Computed values

According to rev-vdW-DF2, HCOO on EtCp-precovered Ru(0001) (1.3 EtCp/nm²) (1.59 nm² surface supercell) (remark: this method missed its lab check on clean surfaces; the clean surface's cell may differ in width) has a shift in adsorption energy vs. the clean surface (positive if weaker) of -0.08 eV. According to optB88-vdW//rev-vdW-DF2, HI* on Cl-precovered Mo(110), 8.9 Cl nm⁻² (1.12 nm² surface supercell) (remark: the same calculation in rev-vdW-DF2 missed its lab check on clean surfaces; an adsorbed state may be short-lived; it binds differently on the clean surface) has a shift in adsorption energy vs. the clean surface (positive if weaker) of 0.63 eV.